We ran DFT-r2SCAN on NbRuPtGa (I-4m2) and found that its Fermi-level DOS including spin-orbit effects is 0.17 per eV per atom.
When Li2AgNpO6 (C2/m) is calculated with DFT-r2SCAN (remark: Its Ag is formally divalent, but has no moment here. Opposed spins weren't tried, and may lie lower and have a far wider gap, so this state and its values may be false), the calculated minimum direct band gap with spin-orbit coupling is 0.59 eV.